Calculated properties

r2SCAN+U gives Ni2FeNbO6 (nickel iron niobium oxide) in R3, no. 146 (temperature: 300 K) a frequency at 50% cumulative lattice thermal conductivity of 74 1/cm and a frequency at 90% cumulative lattice thermal conductivity of 191 1/cm.

r2SCAN gives spinel S4Y2Zn (temperature: 600 K) a frequency at 50% cumulative lattice thermal conductivity of 33 1/cm and a frequency at 90% cumulative lattice thermal conductivity of 90 1/cm.

r2SCAN predicts that Cr2MnS2Se2 in F-43m, no. 216 (temperature: 300 K) has a frequency at 50% cumulative lattice thermal conductivity of 44 1/cm and a frequency at 90% cumulative lattice thermal conductivity of 101 1/cm.

r2SCAN gives antiperovskite Ca3SnO in Pm-3m (at 300 K) a frequency at 50% cumulative lattice thermal conductivity of 84 1/cm and a frequency at 90% cumulative lattice thermal conductivity of 211 1/cm.

r2SCAN predicts that CuO8P2Zn2 in P-1, no. 2 (temperature: 300 K) has a frequency at 50% cumulative lattice thermal conductivity of 61 1/cm and a frequency at 90% cumulative lattice thermal conductivity of 158 1/cm.

r2SCAN predicts that C40 Si2W (temperature: 300 K) has a frequency at 50% cumulative lattice thermal conductivity of 85 1/cm and a frequency at 90% cumulative lattice thermal conductivity of 193 1/cm.

r2SCAN predicts that Mg5Si2O8F2 in P21/c (at 300 K) has a frequency at 50% cumulative lattice thermal conductivity of 96 1/cm and a frequency at 90% cumulative lattice thermal conductivity of 205 1/cm.

r2SCAN+rVV10 predicts that ordered HfSe0.5S1.5 in P-3m1, no. 164 (temperature: 300 K) has a frequency at 50% cumulative lattice thermal conductivity of 33 1/cm and a frequency at 90% cumulative lattice thermal conductivity of 102 1/cm.

r2SCAN gives K5La4Si4O16F in I-4 (at 600 K) a frequency at 50% cumulative lattice thermal conductivity of 52 1/cm and a frequency at 90% cumulative lattice thermal conductivity of 190 1/cm.

r2SCAN gives Li8SnO6 in R-3 (at 300 K) a frequency at 50% cumulative lattice thermal conductivity of 86 1/cm and a frequency at 90% cumulative lattice thermal conductivity of 213 1/cm.

r2SCAN gives O4SeZn in Cmcm, no. 63 (temperature: 600 K) a frequency at 50% cumulative lattice thermal conductivity of 67 1/cm and a frequency at 90% cumulative lattice thermal conductivity of 237 1/cm.

r2SCAN predicts that ZnBe3O4 (zinc beryllium oxide) in I-42m, no. 121 (temperature: 600 K) has a frequency at 50% cumulative lattice thermal conductivity of 119 1/cm and a frequency at 90% cumulative lattice thermal conductivity of 475 1/cm.

r2SCAN predicts that CuLa3S7Si in P6_3, no. 173 (temperature: 600 K) has a frequency at 50% cumulative lattice thermal conductivity of 40 1/cm and a frequency at 90% cumulative lattice thermal conductivity of 99 1/cm.

r2SCAN+U gives GaSnMoO6 (gallium tin molybdenum oxide) in P4_2nm, no. 102 (temperature: 300 K) a frequency at 50% cumulative lattice thermal conductivity of 84 1/cm and a frequency at 90% cumulative lattice thermal conductivity of 220 1/cm.

r2SCAN+rVV10 gives Cs2AgNbSe4 (cesium silver niobium selenide) in Fddd, no. 70 (temperature: 300 K) a frequency at 50% cumulative lattice thermal conductivity of 22 1/cm and a frequency at 90% cumulative lattice thermal conductivity of 88 1/cm.

r2SCAN gives Ba2AlRuO6 (barium aluminum ruthenium oxide) in R-3m, no. 166 (temperature: 300 K) a frequency at 50% cumulative lattice thermal conductivity of 61 1/cm and a frequency at 90% cumulative lattice thermal conductivity of 246 1/cm.

r2SCAN gives KYW2O8 (potassium yttrium tungsten oxide) in C2/c, no. 15 (temperature: 600 K) a frequency at 50% cumulative lattice thermal conductivity of 58 1/cm and a frequency at 90% cumulative lattice thermal conductivity of 430 1/cm.

r2SCAN predicts that BiPt3O8 (bismuth platinum oxide) in P6_3mc, no. 186 (temperature: 600 K) has a frequency at 50% cumulative lattice thermal conductivity of 49 1/cm and a frequency at 90% cumulative lattice thermal conductivity of 192 1/cm.

r2SCAN+U gives Ni2FeRhO6 in R3 (at 300 K) a frequency at 50% cumulative lattice thermal conductivity of 85 1/cm and a frequency at 90% cumulative lattice thermal conductivity of 194 1/cm.

r2SCAN predicts that Li14N6O3P2 in P-3, no. 147 (temperature: 600 K) has a frequency at 50% cumulative lattice thermal conductivity of 114 1/cm and a frequency at 90% cumulative lattice thermal conductivity of 274 1/cm.

r2SCAN predicts that monoclinic NbO4Tm (temperature: 600 K) has a frequency at 50% cumulative lattice thermal conductivity of 74 1/cm and a frequency at 90% cumulative lattice thermal conductivity of 391 1/cm.

r2SCAN+rVV10 gives CsGdMnSe3 (cesium gadolinium manganese selenide) in Cmcm, no. 63 (temperature: 300 K) a frequency at 50% cumulative lattice thermal conductivity of 42 1/cm and a frequency at 90% cumulative lattice thermal conductivity of 127 1/cm.

r2SCAN+rVV10 predicts that ordered GaSb0.75As0.25 in P-43m, no. 215 (temperature: 300 K) has a frequency at 50% cumulative lattice thermal conductivity of 41 1/cm and a frequency at 90% cumulative lattice thermal conductivity of 90 1/cm.

r2SCAN predicts that Ca3F3S in R-3, no. 148 (temperature: 300 K) has a frequency at 50% cumulative lattice thermal conductivity of 76 1/cm and a frequency at 90% cumulative lattice thermal conductivity of 174 1/cm.